{"compound": "Bi3S4", "space_group": "R-3m", "method": "r²SCAN+rVV10", "states at the Fermi level [per eV per atom]": 0.32}
{"compound": "orthorhombic Nb2WMo2", "space_group": "Cmcm", "method": "r2SCAN", "resistivity times mean free path along worst axis [×10⁻¹⁶ Ω m²]": 11.5}
{"compound": "tetragonal ThGa2", "space_group": "I4_1/amd", "method": "r2SCAN", "shear modulus [GPa]": 70.6, "Young's modulus [GPa]": 172, "Poisson ratio": 0.22, "density [g/cm³]": 9.27, "hydrostatic bulk modulus [GPa]": 102, "universal anisotropy index": 0.32}
{"compound": "monoclinic ZnSeF", "space_group": "C2", "method": "r2SCAN", "mean Bader charge (Zn) [e]": 1.12, "mean Bader charge (Se) [e]": -0.35, "mean Bader charge (F) [e]": -0.77}
{"compound": "MgIrGa3", "space_group": "P21/m", "method": "r2SCAN", "states at Fermi level with spin-orbit coupling [per eV per atom]": 0.27}
{"compound": "SrCoN3", "space_group": "Cmcm", "method": "r2SCAN", "mean Bader basin volume (Sr) [Å³]": 17.4, "mean Bader basin volume (Co) [Å³]": 10.6, "mean Bader basin volume (N) [Å³]": 13.2}
{"compound": "monoclinic KTl2In3Br6", "space_group": "C2/m", "method": "r²SCAN+rVV10", "distance to the next valence band [eV]": 0.03}
{"compound": "monoclinic Sr3WO6", "space_group": "P2_1/c", "method": "HSE06", "computed band gap [eV]": 4.55}
{"compound": "rhombohedral MgSb2Te4", "space_group": "R-3m", "method": "r²SCAN+rVV10", "bulk over shear modulus": 1.70, "longitudinal sound speed [km/s]": 3.16, "transverse sound speed [km/s]": 1.82, "mean sound speed [km/s]": 2.02, "Debye temperature [K]": 191, "minimum lattice thermal conductivity [W/(m K)]": 0.38}
{"compound": "monoclinic Ag3CrI2F6", "space_group": "C2/m", "method": "r²SCAN+U", "sizes of spin moments (with spin-orbit coupling, Cr) [μB]": 2.16}
{"compound": "triclinic NpH4I5", "space_group": "P1", "method": "r²SCAN+rVV10", "energy of formation [eV per atom]": -0.48}
{"compound": "orthorhombic RbNbS3", "space_group": "Cmc2_1", "method": "r²SCAN+rVV10", "mean Bader basin volume (Rb) [Å³]": 27.6, "mean Bader basin volume (Nb) [Å³]": 12.5, "mean Bader basin volume (S) [Å³]": 31.1}
{"compound": "tetragonal CrSnVO6", "space_group": "P4_2nm", "method": "HSE06", "computed least direct gap [eV]": 1.87, "computed band gap with spin-orbit coupling [eV]": 1.87}
{"compound": "monoclinic La2OSe2", "space_group": "P2_1/c", "method": "r2SCAN", "nearest neighbours (La–O) [Å]": 2.41, "nearest neighbours (La–Se) [Å]": 2.99}
{"compound": "VPdCu", "space_group": "P4/nmm", "method": "r2SCAN", "nearest neighbours (Cu–Cu) [Å]": 2.45, "nearest neighbours (V–V) [Å]": 2.57, "nearest neighbours (V–Pd) [Å]": 2.61}
{"compound": "ScSeCl", "space_group": "Pmmn", "method": "r²SCAN+rVV10 shifted to the HSE06 gap", "computed onset above band gap [eV]": 0.51, "onset of direct absorption at 10 per μm [eV]": 3.32, "direct absorption at 589 nm [per μm]": 0.00, "efficiency of an ideal solar cell 0.5 μm thick by direct absorption [%]": 6.3}